Computed values

We ran LDA on ordered Ba<sub>0.5</sub>Sr<sub>0.5</sub>ICl [R3m] and found that its hole effective mass (harmonic mean over directions) is 1.056 mₑ.
When Cd<sub>2</sub>MgZn<sub>3</sub>S<sub>2</sub>Se<sub>4</sub> [P1] is calculated with WC, the hole effective mass (harmonic mean over directions) is 0.324 mₑ and the CdZn<sub>2</sub>SSe<sub>2</sub>–CdMg<sub>2</sub>SSe<sub>2</sub> mixing energy (Imm2 endmembers as reference) is 1.081 meV/atom.
When K2AlTlTe4 [I-42m] is calculated with PBEsol, the hole effective mass (harmonic mean over directions) is 0.624 mₑ, the Hill-averaged shear modulus G<sub>H</sub> is 10.96 GPa, the modulus of elasticity (Hill average) is 27.70 GPa, the highest zone-center phonon frequency of the computed cell is 286.4 cm⁻¹, the KTlTe<sub>2</sub>–KAlTe<sub>2</sub> mixing energy (I4/mcm endmembers as reference) is 6.791 meV/atom and the polycrystalline Poisson's ratio ν (Hill average) is 0.263.
We ran r2SCAN on ScLu<sub>2</sub>AlO<sub>6</sub> [C2/m] and found that its hole effective mass (harmonic mean over directions) is 1.300 mₑ.
We ran BLYP on YTlPbI<sub>6</sub> [P312] (remark: doubtful) and found that its hole effective mass (harmonic mean over directions) is 2.006 mₑ.
When YCuTeS [Cm] is calculated with PBEsol, the hole effective mass (harmonic mean over directions) is 0.249 mₑ, the Hill-averaged shear modulus G<sub>H</sub> is 30.58 GPa, the modulus of elasticity (Hill average) is 80.05 GPa, the highest zone-center phonon frequency of the computed cell is 296.6 cm⁻¹, the YCuS<sub>2</sub>–YCuTe<sub>2</sub> mixing energy (P3m1 endmembers as reference) is 36.10 meV/atom and the polycrystalline Poisson's ratio ν (Hill average) is 0.309.
We ran PBEsol on Zn<sub>3</sub>Se<sub>2</sub>Te [Imm2] and found that its hole effective mass (harmonic mean over directions) is 0.203 mₑ, its Hill-averaged shear modulus G<sub>H</sub> is 27.03 GPa, its modulus of elasticity (Hill average) is 70.43 GPa, its polycrystalline Poisson's ratio ν (Hill average) is 0.303 and its v<sub>L</sub> (polycrystal) is 4.163 km/s.
We ran HSE06+D3(BJ) on ordered MoTe<sub>0.5</sub>Se<sub>1.5</sub> [C2/m] and found that its hole effective mass (harmonic mean over directions) is 0.942 mₑ.
We ran PBEsol+D3 on KHg<sub>2</sub>InSe<sub>4</sub> [I222] and found that its hole effective mass (harmonic mean over directions) is 0.606 mₑ.
We ran r2SCAN on Sr<sub>2</sub>WO<sub>5</sub> [C2/c] and found that its hole effective mass (harmonic mean over directions) is 1.964 mₑ.
When CaBeSi [F-43m] is calculated with PBEsol+D3(BJ)+SOC, the hole effective mass (harmonic mean over directions) is 0.479 mₑ.
When SrCaAgAs [F-43m] is calculated with mTASK, the hole effective mass (harmonic mean over directions) is 0.116 mₑ.
We ran optB88-vdW on Sr<sub>3</sub>SnSe<sub>4</sub> [Cmmm] and found that its hole effective mass (harmonic mean over directions) is 0.625 mₑ.
When NaFeO<sub>6</sub>Cl [P312] is calculated with LDA+U, the hole effective mass (harmonic mean over directions) is 1.706 mₑ and the highest spin moment of any atom is 1.935 μ_B.
When BrILi4O [No. 107] is calculated with PBEsol, the hole effective mass (harmonic mean over directions) is 1.798 mₑ, the Hill-averaged shear modulus G<sub>H</sub> is 19.54 GPa, the modulus of elasticity (Hill average) is 47.83 GPa, the elastic stiffness coefficient c<sub>11</sub> is 69.96 GPa and the elastic stiffness coefficient c<sub>12</sub> is 18.65 GPa.
When Zn2F3I [Cm] is calculated with r2SCAN+D3(BJ) (remark: doubtful), the hole effective mass (harmonic mean over directions) is 1.225 mₑ.
We ran r2SCAN on K<sub>2</sub>Na<sub>2</sub>SnO<sub>4</sub> [C2/m] (remark: doubtful) and found that its hole effective mass (harmonic mean over directions) is 1.620 mₑ.
We ran r2SCAN on Mg<sub>2</sub>Be<sub>3</sub>S<sub>4</sub>Se [Imm2] and found that its hole effective mass (harmonic mean over directions) is 0.777 mₑ.
When Rb<sub>2</sub>Li<sub>2</sub>ThO<sub>4</sub> [C2/m] is calculated with r2SCAN (remark: doubtful), the hole effective mass (harmonic mean over directions) is 3.805 mₑ.
When ordered Ga<sub>0.8</sub>Al<sub>0.2</sub>P<sub>0.4</sub>Sb<sub>0.6</sub> [Cm] is calculated with HSE06, the hole effective mass (harmonic mean over directions) is 0.158 mₑ.
When SrPbSn<sub>2</sub>O<sub>6</sub> [R3] is calculated with optB88-vdW, the hole effective mass (harmonic mean over directions) is 1.638 mₑ.
We ran r2SCAN+SOC on K<sub>2</sub>CdGeCl<sub>6</sub> [R3] and found that its hole effective mass (harmonic mean over directions) is 0.797 mₑ.
We ran r2SCAN+D3(BJ)-ATM on CaB<sub>2</sub>S<sub>4</sub> [Cccm] (remark: doubtful) and found that its hole effective mass (harmonic mean over directions) is 0.630 mₑ.
When NaC<sub>2</sub>Se<sub>2</sub> [C2/m] is calculated with r2SCAN, the hole effective mass (harmonic mean over directions) is 0.451 mₑ.